hybrid DFT (HSE06) gives the Ca_{Al}–V_{N} complex in AlN (charge +1, spin 1/2, about Cs symmetry, nucleus: Al with 3 N at 1.82 to 1.85 Å, with the most spin, mean of 2 alike) an aluminum-27 nuclear quadrupole coupling eQV_zz/h of 21.8 MHz, a quadrupolar asymmetry parameter η_Q of 0.21, a Voronoi spin population of the atom of 0.244 electrons, a site-projected net spin of s character (PAW sphere) of 0.010 electrons, a l = 1 component of the spin population in the atom's PAW sphere of 0.037 electrons and an atomic d spin population ρ_d (PAW sphere) of 0.010 electrons.